formula, space group, system, functional, remark, result
calcite-type cadmium carbonate, -, -, DFT-PBE, -, hole mass (harmonic mean over directions) 1.681 m_e
orthorhombic ordered In0.5Al0.5Sb0.25As0.25P0.5, "Pmm2, orthorhombic", 1 + 1 superlattice, TPSS, doubtful, hole mass (harmonic mean over directions) 0.375 m_e
rhombohedral LiBiTiSnO6, "R3, rhombohedral", 1 + 1 superlattice, DFT-PBEsol, -, hole mass (harmonic mean over directions) 1.386 m_e; highest zone-centre vibration of the computed cell 742.0 cm⁻¹
orthorhombic ordered In0.5Ga0.5Se, "Pmn21, orthorhombic", -, DFT-PBE, -, hole mass (harmonic mean over directions) 0.460 m_e